First-principles data

Formula; Symmetry; System; Method; Remark; Result
zinc-blende SiC; -; vanadium substituting for Si, +1 charge state, 1 × 10²⁰ defects per cm³, excluding phonon scattering by free carriers; PBEsol (partly with r²SCAN force constants) + T-matrix and Boltzmann transport; "the same calculation in r2SCAN missed its lab check on dopants that give free carriers; the defect's scattering is probably a little low; from a small supercell, whose images affect the defect strongly"; "mean phonon-defect scattering rate (2 THz) 0.20 ns⁻¹; mean phonon-defect scattering rate (3 THz) 1.1 ns⁻¹; mean phonon-defect scattering rate (4 THz) 4.2 ns⁻¹; mean phonon-defect scattering rate (6 THz) 55 ns⁻¹; mean phonon-defect scattering rate (8 THz) 120 ns⁻¹; mean phonon-defect scattering rate (12 THz) 65 ns⁻¹"
monoclinic HfO2; P2_1/c, #14; H(i), +1 charge state, 1 × 10²⁰ defects per cm³, excluding phonon scattering by free carriers; HSE06 (partly with r²SCAN force constants) + T-matrix and Boltzmann transport; "the same calculation in r2SCAN missed its lab check on dopants that give free carriers; the defect's scattering is probably a little low; the host's anharmonic force constants fit less well than usual"; "mean phonon-defect scattering rate (1.5 THz) 0.40 ns⁻¹; mean phonon-defect scattering rate (2 THz) 1.4 ns⁻¹; mean phonon-defect scattering rate (3 THz) 9.9 ns⁻¹; mean phonon-defect scattering rate (4 THz) 23 ns⁻¹; mean phonon-defect scattering rate (6 THz) 41 ns⁻¹; mean phonon-defect scattering rate (8 THz) 50 ns⁻¹"
MgO; Fm-3m; B on O's site, charge +3, B relaxed off the site, like an interstitial beside a vacancy, no free-carrier scattering, 1e20 defects/cm³; r²SCAN + T-matrix and Boltzmann transport; "this method missed its lab check on dopants that give free carriers; the defect's scattering is probably a little low"; "mean phonon-defect scattering rate (2 THz) 8.8 ns⁻¹; mean phonon-defect scattering rate (3 THz) 44 ns⁻¹; mean phonon-defect scattering rate (4 THz) 130 ns⁻¹; mean phonon-defect scattering rate (6 THz) 250 ns⁻¹; mean phonon-defect scattering rate (8 THz) 230 ns⁻¹; mean phonon-defect scattering rate (12 THz) 270 ns⁻¹"
InP; -; Ta(In), neutral charge state, spin moment 2 μB, defect density 1×10²⁰ cm⁻³; HSE06 (partly with r²SCAN force constants) + T-matrix and Boltzmann transport; "the same calculation in r2SCAN missed its lab check; leaves out scattering by the defect's spin or reorientation; from a small supercell, whose images affect the defect strongly"; "mean phonon-defect scattering rate (0.5 THz) 0.027 ns⁻¹; mean phonon-defect scattering rate (1 THz) 0.49 ns⁻¹; mean phonon-defect scattering rate (1.5 THz) 3.3 ns⁻¹; mean phonon-defect scattering rate (2 THz) 13 ns⁻¹; mean phonon-defect scattering rate (3 THz) 14 ns⁻¹"
Ge; -; S(Ge), neutral defects at 1e20 cm⁻³; r²SCAN + T-matrix and Boltzmann transport; "this method missed its lab check; rough, as its electronic state depends on the k-points; sensitive to a small gap between the defect's levels"; "mean phonon-defect scattering rate (0.5 THz) 0.19 ns⁻¹; mean phonon-defect scattering rate (1 THz) 4.0 ns⁻¹; mean phonon-defect scattering rate (1.5 THz) 35 ns⁻¹; mean phonon-defect scattering rate (2 THz) 80 ns⁻¹; mean phonon-defect scattering rate (3 THz) 36 ns⁻¹; mean phonon-defect scattering rate (4 THz) 26 ns⁻¹"
zinc-blende BP; F-43m, #216; Na(i), +1 charge state, 1 × 10²⁰ defects per cm³, excluding phonon scattering by free carriers; HSE06 (partly with r²SCAN force constants) + T-matrix and Boltzmann transport; the same calculation in r2SCAN missed its lab check on dopants that give free carriers; "mean phonon-defect scattering rate (1.5 THz) 0.048 ns⁻¹; mean phonon-defect scattering rate (2 THz) 0.16 ns⁻¹; mean phonon-defect scattering rate (3 THz) 0.87 ns⁻¹; mean phonon-defect scattering rate (4 THz) 3.2 ns⁻¹; mean phonon-defect scattering rate (6 THz) 28 ns⁻¹; mean phonon-defect scattering rate (8 THz) 97 ns⁻¹"
GaN; -; H(i), -1 charge state, 1 × 10²⁰ defects per cm³, excluding phonon scattering by free carriers; HSE06 (partly with r²SCAN force constants) + T-matrix and Boltzmann transport; "the same calculation in r2SCAN missed its lab check on dopants that give free carriers; the defect's scattering is probably a little low"; "mean phonon-defect scattering rate (1 THz) 0.060 ns⁻¹; mean phonon-defect scattering rate (1.5 THz) 0.31 ns⁻¹; mean phonon-defect scattering rate (2 THz) 0.99 ns⁻¹; mean phonon-defect scattering rate (3 THz) 7.3 ns⁻¹; mean phonon-defect scattering rate (4 THz) 58 ns⁻¹; mean phonon-defect scattering rate (6 THz) 32 ns⁻¹"
wurtzite AlN; P63mc; interstitial Fe, neutral, 2 unpaired electrons, 1e20 defects/cm³; PBEsol (partly with r²SCAN force constants) + T-matrix and Boltzmann transport; "the same calculation in r2SCAN missed its lab check; leaves out scattering by the defect's spin or reorientation"; "mean phonon-defect scattering rate (2 THz) 1.6 ns⁻¹; mean phonon-defect scattering rate (3 THz) 44 ns⁻¹; mean phonon-defect scattering rate (4 THz) 83 ns⁻¹; mean phonon-defect scattering rate (6 THz) 150 ns⁻¹; mean phonon-defect scattering rate (8 THz) 120 ns⁻¹; mean phonon-defect scattering rate (12 THz) 83 ns⁻¹"
cubic In2O3; -; H(O), +1 charge state, 1 × 10²⁰ defects per cm³, excluding phonon scattering by free carriers; HSE06 (partly with r²SCAN force constants) + T-matrix and Boltzmann transport; "the same calculation in r2SCAN missed its lab check on dopants that give free carriers; the defect's scattering is probably a little low; rough, as an atom is too loosely held to be harmonic"; "mean phonon-defect scattering rate (0.5 THz) 0.10 ns⁻¹; mean phonon-defect scattering rate (1 THz) 2.0 ns⁻¹; mean phonon-defect scattering rate (1.5 THz) 17 ns⁻¹; mean phonon-defect scattering rate (2 THz) 84 ns⁻¹; mean phonon-defect scattering rate (3 THz) 55 ns⁻¹; mean phonon-defect scattering rate (4 THz) 48 ns⁻¹"
C; Fd-3m; interstitial Zn, charge +2, no free-carrier scattering, 1e20 defects/cm³; HSE06 (partly with r²SCAN force constants) + T-matrix and Boltzmann transport; "the same calculation in r2SCAN missed its lab check on dopants that give free carriers; from a small supercell, whose images affect the defect strongly"; "mean phonon-defect scattering rate (4 THz) 57 ns⁻¹; mean phonon-defect scattering rate (6 THz) 320 ns⁻¹; mean phonon-defect scattering rate (8 THz) 77 ns⁻¹; mean phonon-defect scattering rate (12 THz) 140 ns⁻¹; mean phonon-defect scattering rate (16 THz) 280 ns⁻¹; mean phonon-defect scattering rate (24 THz) 210 ns⁻¹"
AlAs; -; Sb(Al), neutral defects at 1e20 cm⁻³; r²SCAN + T-matrix and Boltzmann transport; this method missed its lab check; "mean phonon-defect scattering rate (0.5 THz) 0.31 ns⁻¹; mean phonon-defect scattering rate (1 THz) 12 ns⁻¹; mean phonon-defect scattering rate (1.5 THz) 410 ns⁻¹; mean phonon-defect scattering rate (2 THz) 100 ns⁻¹; mean phonon-defect scattering rate (3 THz) 80 ns⁻¹; mean phonon-defect scattering rate (4 THz) 65 ns⁻¹"
c-BN; -; O(i), -2 charge state, 1 × 10²⁰ defects per cm³, excluding phonon scattering by free carriers; r²SCAN + T-matrix and Boltzmann transport; "this method missed its lab check on dopants that give free carriers; the defect's scattering is probably a little low"; "mean phonon-defect scattering rate (3 THz) 1.1 ns⁻¹; mean phonon-defect scattering rate (4 THz) 3.6 ns⁻¹; mean phonon-defect scattering rate (6 THz) 21 ns⁻¹; mean phonon-defect scattering rate (8 THz) 100 ns⁻¹; mean phonon-defect scattering rate (12 THz) 250 ns⁻¹; mean phonon-defect scattering rate (16 THz) 250 ns⁻¹"
beta-Si3N4; P6_3/m, #176; vanadium substituting for Si, defect charge -1, spin moment 2 μB, concentration 1·10²⁰ cm⁻³, neglecting scattering by free electrons and holes; PBEsol (partly with r²SCAN force constants) + T-matrix and Boltzmann transport; "the same calculation in r2SCAN missed its lab check on dopants that give free carriers; the defect's scattering is probably a little low; leaves out scattering by the defect's spin or reorientation; this method makes the pure crystal's conductivity far too high"; "mean phonon-defect scattering rate (2 THz) 1.9 ns⁻¹; mean phonon-defect scattering rate (3 THz) 29 ns⁻¹; mean phonon-defect scattering rate (4 THz) 140 ns⁻¹; mean phonon-defect scattering rate (6 THz) 190 ns⁻¹; mean phonon-defect scattering rate (8 THz) 160 ns⁻¹; mean phonon-defect scattering rate (12 THz) 110 ns⁻¹"
ZnInGaO4; R3m, #160; N(O), ordered configuration, O site (3 Ga, 1 Zn neighbors), charge state q = 0, 1 unpaired e⁻, n_def = 1 × 10²⁰ cm⁻³; HSE06 (partly with r²SCAN force constants) + T-matrix and Boltzmann transport; "the same calculation in r2SCAN missed its lab check; leaves out scattering by the defect's spin or reorientation; the real, disordered material conducts heat much less well"; "mean phonon-defect scattering rate (0.5 THz) 0.00089 ns⁻¹; mean phonon-defect scattering rate (1 THz) 0.018 ns⁻¹; mean phonon-defect scattering rate (1.5 THz) 0.11 ns⁻¹; mean phonon-defect scattering rate (2 THz) 0.46 ns⁻¹; mean phonon-defect scattering rate (3 THz) 14 ns⁻¹; mean phonon-defect scattering rate (4 THz) 5.9 ns⁻¹"
beta-Ga2O3; -; Be(Ga), tetrahedrally coordinated Ga site, charge state -1, free-carrier scattering neglected, defect concentration 1 × 10²⁰ cm⁻³; HSE06 (partly with r²SCAN force constants) + T-matrix and Boltzmann transport; "the same calculation in r2SCAN missed its lab check on dopants that give free carriers; the defect's scattering is probably a little low; the change in the bonds probably reaches beyond the atoms calculated"; "mean phonon-defect scattering rate (1.5 THz) 0.62 ns⁻¹; mean phonon-defect scattering rate (2 THz) 2.7 ns⁻¹; mean phonon-defect scattering rate (3 THz) 9.3 ns⁻¹; mean phonon-defect scattering rate (4 THz) 48 ns⁻¹; mean phonon-defect scattering rate (6 THz) 70 ns⁻¹"
monoclinic ZrO2; P2_1/c, #14; In(Zr), -1 charge state, 1 × 10²⁰ defects per cm³, excluding phonon scattering by free carriers; r²SCAN + T-matrix and Boltzmann transport; "this method missed its lab check on dopants that give free carriers; the defect's scattering is probably a little low; the host's anharmonic force constants fit less well than usual"; "mean phonon-defect scattering rate (1.5 THz) 0.78 ns⁻¹; mean phonon-defect scattering rate (2 THz) 2.6 ns⁻¹; mean phonon-defect scattering rate (3 THz) 23 ns⁻¹; mean phonon-defect scattering rate (4 THz) 44 ns⁻¹; mean phonon-defect scattering rate (6 THz) 38 ns⁻¹; mean phonon-defect scattering rate (8 THz) 58 ns⁻¹"